Crystal, Space group, Method, Band gap by QSGW with the vertex [eV], Least direct gap by QSGW with the vertex [eV]
K3B6O10Br, R3m, QSGW with the vertex, 9.27, 9.27